B19 RhMo (+2.4% uniaxial strain along [010]) was studied in PET-OMAD-S (machine-learned potential), where its V/N equals 14.4 Å^3/atom.